{"compound": "orthorhombic MgZnGeO4", "space_group": "Imma", "method": "PBEsol", "average electronic part of the relative permittivity": 3.947, "n_avg (long-wavelength limit, mean over directions)": 1.987}
{"compound": "tetragonal YNiP2", "space_group": "I-4m2", "method": "PBEsol", "direction-averaged ρλ [10⁻¹⁶ Ω m²]": 15.66, "resistivity–mean free path product in the basal plane [10⁻¹⁶ Ω m²]": 16.23, "ρλ along the c-axis [10⁻¹⁶ Ω m²]": 14.64, "Hill-averaged Poisson ratio": 0.235, "aggregate compressional wave velocity V_P [km s⁻¹]": 6.794, "shear sound speed (polycrystalline) [km s⁻¹]": 3.999}